r2SCAN+rVV10 run on In2O6SnZn in #73 finished: cell volume per atom = 12 Å^3/atom
DFT-r2SCAN run on Mo3C2 in P-3m1 finished: cell volume per atom = 12 Å^3/atom
DFT-r2SCAN run on PmSn3U in #115 finished: cell volume per atom = 28 Å^3/atom
DFT-r2SCAN run on O5Pd2TiTl in #65 finished: cell volume per atom = 13 Å^3/atom
r2SCAN+rVV10 run on C2Mn2Nb in #147 finished: cell volume per atom = 11 Å^3/atom
r2SCAN+U run on NbO6V2 in #12 finished: cell volume per atom = 12 Å^3/atom
DFT-r2SCAN run on AuGaHfO3 in #14 finished: cell volume per atom = 13 Å^3/atom
r2SCAN+rVV10 run on Rb3S2Se in #150 finished: cell volume per atom = 35 Å^3/atom
DFT-r2SCAN run on CrTa3 in #223 finished: cell volume per atom = 17 Å^3/atom
DFT-r2SCAN run on ErFe3N4 in #36 finished: cell volume per atom = 12 Å^3/atom
DFT-r2SCAN run on molybdenum(II) oxide in #139 finished: cell volume per atom = 13 Å^3/atom
r2SCAN+rVV10 run on C19N in #2 finished: cell volume per atom = 9 Å^3/atom
DFT-r2SCAN run on TaNbIr6 in Fm-3m finished: cell volume per atom = 15 Å^3/atom
r2SCAN+rVV10 run on RhPtInSb in Pmn21 finished: cell volume per atom = 19 Å^3/atom
r2SCAN+rVV10 run on Au5CuSe3 in #1 finished: cell volume per atom = 21 Å^3/atom
DFT-r2SCAN run on Ge2TaV in #12 finished: cell volume per atom = 17 Å^3/atom